1. MgAgAs-type ErPtSb: CHGNet 0.3.0 (machine-learned potential) volume 24 Å³/atom
2. triclinic Ag14MnAu (#2): r2SCAN meta-GGA volume 17 Å³/atom
3. tetragonal ScRu2P2 (#139): r2SCAN meta-GGA volume 15 Å³/atom
4. cubic LiMoOsAl (#216): r²SCAN+SOC volume 14 Å³/atom
5. tetragonal Ti2PtSi2 (#127): r2SCAN meta-GGA volume 15 Å³/atom
6. tetragonal V2MoPd (#129): r2SCAN meta-GGA volume 14 Å³/atom
7. Sr4Bi2O (I4mm): GGA-PBEsol volume 31 Å³/atom
8. monoclinic Pb3S2Se (#11): r2SCAN meta-GGA volume 28 Å³/atom